{"compound": "molybdenum (Mo)", "space_group": "Im-3m", "system": "tungsten atoms randomly occupying molybdenum lattice sites, 12.0 for every 100 atomic sites of the perfect crystal", "method": "PBEsol", "typical nearest-neighbor distance d(W–W) [angstrom]": 2.92, "typical nearest-neighbor distance from W to Mo [angstrom]": 2.70, "typical nearest-neighbor distance d(Mo–Mo) [angstrom]": 2.70}
{"compound": "clean Pt(111)", "system": "ordered monolayer of the carboxylic acid C5H10O2 (R-COOH → RCOO* + ½ H2, R = butyl), packing density 3.75 molecules/nm², 1 per supercell", "method": "optB88-vdW on rev-vdW-DF2 geometries", "remark": "this kind of calculation missed its lab check; such changes were mostly too negative; noisy by about 0.05 eV", "work function change upon coating [eV]": -1.56}
{"compound": "fluorinated α-Al2O3(0001), with 10.2 F per nm²", "system": "ligand transfer F* + AlH(CH3)2 → H* + AlF(CH3)2, which hands H to a top Al atom (originally bonded to 2 O and 2 F), 1.37 nm² cell", "method": "ωB97M-V//r²SCAN+rVV10", "remark": "not checked against measurements; the starting site has a lower form", "E_ads before reaction (negative = bound) [eV]": -1.77, "ΔE_r from isolated reactants to desorbed products [eV]": -0.26, "ΔE from separated reactants to adsorbed products, prior to desorption [eV]": -2.18, "reaction energy of the product desorption step [eV]": 1.92}
{"compound": "fluorinated rutile SnO2(110), with 9.3 F per nm²", "system": "reaction Sn* + 4 F* + 2 CH3CN(g) → Sn vacancy + SnF4(CH3CN)2(g) at a top Sn atom (originally bonded to 5 O and 1 F), 1.29 nm² cell", "method": "HSE06-D3(BJ)//r²SCAN+rVV10", "remark": "not checked against measurements; sensitive to the slab's thickness", "energy change of the overall reaction per etched atom [eV]": 4.48}